First-principles data

| Compound | System | Theory | Remark | Result |
|---|---|---|---|---|
| C_O + H near the interface of amorphous SiO2 on amorphous InGaZnO4 | 6.7 Å into the a-InGaZnO4 from interface 2 | DFT (r2SCAN) | one site in one model; a metastable level in HSE06; the glass itself may hold the carrier; includes a wider rearrangement of the stack; an unsure charge correction; the same calculation in HSE06 missed its lab check | transition level above valence band of amorphous InGaZnO4 (+4/+3) 1.16 eV |
| oxygen vacancy with incorporated sulfur near the interface between amorphous HfO2 and the amorphous InGaZnO4 beneath it | 0.0 Å into the a-HfO2 from interface 1 | TASK | one site in one model; a metastable level in HSE06; the glass itself may hold the carrier; the passivant doesn't stay bonded at the defect; includes a wider rearrangement of the stack; the same calculation in HSE06 missed its lab check | transition level above valence band of amorphous InGaZnO4 (+5/+4) 0.75 eV |
| oxygen vacancy with incorporated nitrogen near the interface between amorphous Al2O3 and the amorphous InGaZnO4 beneath it | 1.6 Å into the a-InGaZnO4 from interface 2 | TASK | one site in one model; a metastable level in HSE06; the glass itself may hold the carrier; includes a wider rearrangement of the stack; an unsure charge correction; the same calculation in HSE06 missed its lab check | transition level above valence band of amorphous InGaZnO4 (+4/+3) 1.89 eV |